Sr₃Ga₂P₄ (C2/c), Li replacing Sr, lattice site 4e (0, 0.1, 0.25), growth environment where the defect forms most readily by r2SCAN with HSE06 band edges => defect formation energy of the +1 charge state for EF at the valence band edge 0.77 eV, defect formation energy of the -1 charge state for EF at the valence band edge 1.39 eV
dibarium silicide (Ba₂Si) (Pnma), native Si interstitial, in the growth regime where the defect forms most readily by r2SCAN with HSE06 band edges (remark: further charges may be stable) => defect formation energy of the +2 charge state for EF at the valence band edge 0.95 eV, defect formation energy of the +1 charge state for EF at the valence band edge 1.09 eV